TiSnS$_{4}$ (No. 156) / HSE06+D3(BJ) / calculated largest gap near E$_{F}$: 1.187 eV / calculated E$_{gap}$ (HOMO-LUMO): 1.187 eV
LuScCF$_{2}$ (No. 12) / DFT-HSE06 / Θ$_{D}$ (elastic): 410.8 K
(001) YPdAl surface (No. 62), 15.3 Å thick / DFT-r2SCAN / nearest-neighbor distance averaged over all atoms: 2.661 Å / film thickness measured between the outermost atomic centers: 14.18 Å / shortest interatomic contact: 2.557 Å
YPt2Cu (I4/mmm), (100) surface, 6.1 Å film / DFT-r2SCAN / nearest-neighbor distance averaged over all atoms: 2.779 Å / film thickness measured between the outermost atomic centers: 4.509 Å / shortest interatomic contact: 2.719 Å